First-principles data

Task: estimate the r2SCAN with HSE06 band edges result for a H interstitial defect (H<sub>i</sub>) in K<sub>2</sub>CdSe<sub>2</sub>O<sub>6</sub> (#166) (remark: further charges may be stable).
Answer: (−/+) charge transition level above the VBM 3.38 eV and (−/+) charge transition level below the CBM 2.09 eV

Q: What does r2SCAN with HSE06 band edges give for O on P's site in Sr3Al2P4 (C2/c) (site 8f at 0.16 0.08 0.58)?
A: The number of unpaired electrons (q = +1) is 0.00, the number of unpaired electrons (q = 0) is 1 and the number of unpaired electrons (q = -1) is 0.00.